YCu3Te3 (R-3) by GGA-PBEsol → lattice parameter along the a axis 7.308 Å, length of lattice vector c 20.66 Å
TiMoN2 (P-6m2), +0.8% biaxial strain in the (0001) plane by GGA-PBE → lattice parameter along the a axis 2.889 Å, length of lattice vector c 5.567 Å
Mg2ZnO3 (P-3m1) by r²SCAN → lattice parameter along the a axis 3.471 Å, length of lattice vector c 12.76 Å
V6GeSi (Pm-3) by GGA-PBE → lattice parameter along the a axis 4.732 Å
gallium monoselenide, 2D slab, at an in-plane biaxial strain of +2% by GGA-PBEsol → lattice parameter along the a axis 3.827 Å, geometric thickness (center to center of the outermost atoms) 4.739 Å
Ba2ZrTiO6 (Fm-3m), La_Ba, substitution level 1/8 by GGA-PBEsol → lattice parameter along the a axis 8.130 Å, mean distance between the dopant and its 12 nearest neighbours 2.788 Å, atomic volume change ΔΩ/Ω0 -0.593 %
YInAl4N6 (Cm) by GGA-PBE → lattice parameter along the a axis 5.735 Å, b 10.01 Å, length of lattice vector c 5.186 Å, mass density 4.416 g cm⁻³, mean nearest-neighbor separation 1.954 Å, mean Y–neighbor distance (4 nearest neighbors) 2.298 Å
WTe2, sheet by GGA-PBEsol → lattice parameter along the a axis 3.496 Å, mean nearest-neighbor separation 2.713 Å, geometric thickness (center to center of the outermost atoms) 3.626 Å, mean Te–neighbor distance (3 nearest neighbors) 2.713 Å
hafnium nitride iodide, 2D slab by GGA-PBE → lattice parameter along the a axis 3.716 Å, geometric thickness (center to center of the outermost atoms) 6.970 Å
CaAl2Si2 (P-3m1), Ga_Al, 25% Ga substitution by GGA-PBEsol → lattice parameter along the a axis 4.130 Å, length of lattice vector c 6.964 Å, mean distance between the dopant and its 4 nearest neighbours 2.516 Å, atomic volume change ΔΩ/Ω0 -0.295 %
BPC2 (P2221) by GGA-PBEsol → lattice parameter along the a axis 4.035 Å, b 4.058 Å, length of lattice vector c 4.010 Å, mass density 3.328 g cm⁻³, mean nearest-neighbor separation 1.700 Å, minimum interatomic distance 1.645 Å
Sr2MgReO6 (Fm-3m), F_O, substitution level 1/24 by GGA-PBE → lattice parameter along the a axis 7.973 Å, mean distance between the dopant and its 2 nearest neighbours 2.075 Å, atomic volume change ΔΩ/Ω0 0.629 %
magnesium germanium nitride (P3m1), Fe_Ge, ε_biaxial = +2%, strain plane (0001) in the ordered-cell basis, doping level 1/9 by GGA-PBEsol → lattice parameter along the a axis 3.273 Å, length of lattice vector c 5.272 Å, average nearest-neighbor distance at the doped site 1.723 Å, atomic volume change ΔΩ/Ω0 -0.827 %
Ga2CS (Cm), under +3.6% of biaxial strain in the (10-10) plane (on the ordered crystal's own axes) by GGA-PBEsol → lattice parameter along the a axis 5.969 Å, b 3.625 Å, length of lattice vector c 6.355 Å
L12 FePd3, Mn_Fe, 12.5% Mn substitution by GGA-PBE → lattice parameter along the a axis 3.891 Å, mean distance between the dopant and its 12 nearest neighbours 2.769 Å, atomic volume change ΔΩ/Ω0 0.205 %
HfSiC2 (P3m1), P_C (site 3 of 6), 16.7% P substitution by r²SCAN → lattice parameter along the a axis 3.372 Å, length of lattice vector c 17.38 Å, mean distance between the dopant and its 4 nearest neighbours 2.334 Å, atomic volume change ΔΩ/Ω0 9.178 %
dibismuth tritelluride, Sb_Te (6-fold site) in a sheet, substitution level 1/21 by GGA-PBE → lattice parameter along the a axis 4.420 Å, geometric thickness (center to center of the outermost atoms) 7.584 Å, mean distance between the dopant and its 6 nearest neighbours 3.227 Å, relative variation of the area per atom -0.159 %
VMnC (I-4m2) by GGA-PBEsol → lattice parameter along the a axis 3.922 Å, length of lattice vector c 7.722 Å, mass density 6.591 g cm⁻³, mean nearest-neighbor separation 1.907 Å, minimum interatomic distance 1.871 Å
Co2CrSi (Fm-3m), As_Si, substitution level 1/8 by GGA-PBE → lattice parameter along the a axis 5.652 Å, mean distance between the dopant and its 8 nearest neighbours 2.464 Å, atomic volume change ΔΩ/Ω0 0.928 %
Sn3S2Se4, sheet by GGA-PBE → lattice parameter along the a axis 3.819 Å, b 19.80 Å, geometric thickness (center to center of the outermost atoms) 3.241 Å
In2PSb (R3m), Ge_In (next to 3 P and 1 Sb), substitution level 1/14 by GGA-PBE → lattice parameter along the a axis 4.454 Å, length of lattice vector c 21.74 Å, mean distance between the dopant and its 4 nearest neighbours 2.613 Å, atomic volume change ΔΩ/Ω0 -0.521 %
alpha-lithium metaaluminate (R-3m) by GGA-PBEsol → lattice parameter along the a axis 2.803 Å, length of lattice vector c 14.19 Å; vs observed: a = 2.799, c = 14.18 Å (α)
L12 HfIr3, Sc_Hf, substitution level 1/8 by r²SCAN → lattice parameter along the a axis 3.941 Å, mean distance between the dopant and its 12 nearest neighbours 2.789 Å, atomic volume change ΔΩ/Ω0 -0.156 %
GaAl3As4 (Pm), Si_Ga, substitution level 1/4 by GGA-PBE → lattice parameter along the a axis 6.655 Å, b 4.044 Å, length of lattice vector c 7.006 Å, mean distance between the dopant and its 4 nearest neighbours 2.439 Å, atomic volume change ΔΩ/Ω0 -0.116 %
defect chalcopyrite HgGa2S4 (I-4) by r²SCAN → lattice parameter along the a axis 5.585 Å, length of lattice vector c 10.26 Å; vs observed: a = 5.496 Å (chalcopyrite type, XRD)
Sn4GeC3 (P-43m), Ga substituting for Sn, 12.5% Ga by GGA-PBE → lattice parameter along the a axis 5.327 Å, mean distance between the dopant and its 4 nearest neighbours 2.214 Å, atomic volume change ΔΩ/Ω0 -3.008 %
24R-carborundum, In_Si (site 7 of 8), 12.5% In substitution by GGA-PBE → lattice parameter along the a axis 3.128 Å, length of lattice vector c 63.14 Å, mean distance between the dopant and its 4 nearest neighbours 2.189 Å, atomic volume change ΔΩ/Ω0 6.163 %
YSc4N5 (Immm) by r²SCAN → lattice parameter along the a axis 3.241 Å, b 4.608 Å, length of lattice vector c 16.25 Å
As, sheet, under +2% of biaxial strain in its plane by LDA → lattice parameter along the a axis 3.792 Å, b 4.348 Å, geometric thickness (center to center of the outermost atoms) 2.380 Å
NbWS2Se2 (P3m1), Fe_Nb, substitution level 1/4 by PBE+D3(BJ) → lattice parameter along the a axis 3.250 Å, length of lattice vector c 12.32 Å, mean distance between the dopant and its 6 nearest neighbours 2.385 Å, atomic volume change ΔΩ/Ω0 -2.389 %
SnGe4SeTe4 (Cm) by GGA-PBEsol → lattice parameter along the a axis 7.218 Å, b 4.165 Å, length of lattice vector c 17.50 Å
CaZrPt6B (P4mm) by GGA-PBEsol → lattice parameter along the a axis 3.986 Å, length of lattice vector c 8.856 Å